First-principles data

Bi4Cu3KO32W8 (space group P-1)
functional: HSE06
magnetic moment: 0.00 Bohr magnetons per atom

SbTe7S16 (space group R-3m)
functional: HSE06+D3
magnetic moment: 0.00 Bohr magnetons per atom

AlAsO4 (space group I-4)
functional: r2SCAN
magnetic moment: 0.00 Bohr magnetons per atom

Bi2SbSe3 (space group P-3m1)
functional: r2SCAN
magnetic moment: 0.00 Bohr magnetons per atom

AlSb3Ti2 (space group P-4m2)
functional: r2SCAN
magnetic moment: 0.00 Bohr magnetons per atom

Te4Ti (space group P4/mcc)
functional: r2SCAN
magnetic moment: 0.00 Bohr magnetons per atom

Mn3O8Pd (space group R-3m)
functional: r2SCAN+U+rVV10
remark: the magnetic order is undecided
magnetic moment: 0.75 Bohr magnetons per atom

Cu3La2 (space group Cmcm)
functional: r2SCAN
remark: the magnetic order is undecided
magnetic moment: 0.05 Bohr magnetons per atom

CsVWO6 (space group Ima2)
functional: r2SCAN
magnetic moment: 0.00 Bohr magnetons per atom

SbSc3Te2 (space group C2/m)
functional: r2SCAN+rVV10
magnetic moment: 0.00 Bohr magnetons per atom

AuO4Ra2Sc (space group P4/mmm)
functional: r2SCAN
magnetic moment: 0.00 Bohr magnetons per atom

Ge3Nd6S14 (space group P3)
functional: r2SCAN+rVV10
remark: 4f moments left out
magnetic moment: 0.00 Bohr magnetons per atom

In2MgN2 (space group R-3m)
functional: r2SCAN+rVV10
magnetic moment: 0.00 Bohr magnetons per atom

gallium germanium telluride (space group R-3m)
functional: optB88-vdW
magnetic moment: 0.00 Bohr magnetons per atom

Li5O5Ta (space group C2/m)
functional: HSE06
magnetic moment: 0.00 Bohr magnetons per atom

PtY2Zn16 (space group R3m)
functional: r2SCAN+rVV10
magnetic moment: 0.00 Bohr magnetons per atom

K3Pd3P2 (space group R-3m)
functional: r2SCAN
magnetic moment: 0.00 Bohr magnetons per atom

AlFeSc (space group Amm2)
functional: r2SCAN
magnetic moment: 0.56 Bohr magnetons per atom

Hg7PbSe32Zn24 (space group Cm)
functional: HSEsol
magnetic moment: 0.00 Bohr magnetons per atom

stannite CuInSe4Zn2
functional: r2SCAN
magnetic moment: 0.00 Bohr magnetons per atom

PrCu4Ga8 (space group I4/mmm)
functional: r2SCAN
remark: 4f moments left out
magnetic moment: 0.00 Bohr magnetons per atom

Be8Cd31NbTe40 (space group P1)
functional: r2SCAN+rVV10
remark: the magnetic order is undecided
magnetic moment: 0.04 Bohr magnetons per atom

Ag4InLi4 (space group P-3m1)
functional: r2SCAN
magnetic moment: 0.00 Bohr magnetons per atom

PbCu3S4 (space group P3m1)
functional: r2SCAN
magnetic moment: 0.00 Bohr magnetons per atom

Ag3Pt7 (space group Amm2)
functional: r2SCAN
magnetic moment: 0.00 Bohr magnetons per atom

BaMg2P2 (space group P-3m1)
functional: r2SCAN
magnetic moment: 0.00 Bohr magnetons per atom

Cu6InGe (space group Pmm2)
functional: r2SCAN+rVV10
magnetic moment: 0.00 Bohr magnetons per atom

monazite-type praseodymium orthovanadate
functional: r2SCAN
remark: 4f moments left out
magnetic moment: 0.00 Bohr magnetons per atom

Ag8Cd3CuS4Se12Sn4 (space group Cm)
functional: r2SCAN+rVV10
magnetic moment: 0.00 Bohr magnetons per atom

GeSe4Zn2 (space group I-4)
functional: r2SCAN
magnetic moment: 0.00 Bohr magnetons per atom

Mg2InN (space group P63/mmc)
functional: r2SCAN
magnetic moment: 0.00 Bohr magnetons per atom

Lu3Pt4 (space group R-3)
functional: r2SCAN+rVV10
magnetic moment: 0.00 Bohr magnetons per atom